Calculations on Mn$_2$CaO$_4$ in Pbcm with r2SCAN+U yield a ρ of 4.64 g/cm^3 and a formation energy with respect to competing phases of -47 meV/atom. In experiments on it, the density is 4.64 g/cm³ (marokite, measured specific gravity). With r2SCAN, we obtain for CaAs2Se4 in R-3m an average volume per atom of 24.8 Å^3/atom. With r2SCAN, we obtain for Pt$_5$NiCo$_3$ in Cmcm a ρ of 16.49 g/cm^3, a formation energy with respect to competing phases of -2 meV/atom, an energy of cohesion of 5.40 eV atom⁻¹ and a total DOS at the Fermi energy of 0.67 per eV per atom. With r2SCAN, we obtain for the (1 0 0) face of IrFe$_4$ in I4/m a specific surface energy of 2.55 J/m2.